Simulation summary

| Compound | Space group | Method | E_form [eV atom⁻¹] |
|---|---|---|---|
| Si-I | - | DFT-HSE06 | 0.00 |
| rhombohedral Ni4CsSb2 | R-3m, No. 166 | DFT-r2SCAN | -0.23 |
| orthorhombic YPS | Pnma, No. 62 | r2SCAN+rVV10 | -1.84 |
| NiV2O4(SeO3)2 | P-1 | r2SCAN+U | -1.60 |